[r2SCAN+rVV10] BaAg5(11-21) grown on TaAs(001): shortest interatomic distance across the interface = 2.74 Å, CPD = -0.991 eV
[r2SCAN+rVV10] Fm-3m Ag(100) on Ia-3d Y3Al5O12(110): shortest interatomic distance across the interface = 2.25 Å